Calculated properties

[MACE-MPA-0 (machine-learned potential)] chromium molybdenum nitride Cr4MoN5 (R-3m): Hill-averaged shear modulus GH = 50.71 GPa, Hill-averaged Young's modulus = 137.9 GPa, elastic tensor component C11 = 240.9 GPa, elastic tensor component C12 = 123.8 GPa, elastic tensor component C13 = 136.0 GPa, elastic tensor component C33 = 205.5 GPa
[GGA-PBEsol] Ge5SiC2 (R3m): average DOS within approximately ±0.2 eV of the Fermi level = 0.116 states/eV per atom
[GGA-PBE] titanium chromium carbide Ti4CrC5 (R-3m), -0.5% biaxial strain in the (0001) plane: volume = 9.7 Å³ per atom
[SevenNet-l3i5 (machine-learned potential)] Al5As2Sb3 (I-4m2): formation energy = -0.28 eV atom⁻¹